Simulation summary

BaGa2Au3 [P-3m1] by PBE (remark: doubtful: it includes the strain energy of another functional's geometry) -> energy of mixing from BaGa5 and BaAu5 in the P6/mmm structure -158.9 meV/atom
BaGaAu₄ [P6/mmm] by PBEsol (remark: doubtful: the cell and its end members may not have kept one structure) -> energy of mixing from BaGa5 and BaAu5 in the P6/mmm structure -53.00 meV/atom